Calculated properties

TiMo2Al2, (100) film, about 10 Å thick (on the ordered crystal's own axes), with Pt for the outermost Al by GGA-PBEsol => density of states within about 0.2 eV of the Fermi energy 0.970 states/eV per atom
LiLa2FeO6 (space group R-3), Pt substituting for Li, 1 in 4 by HSE06 (remark: not the ground state) => substitution energy 0.6 eV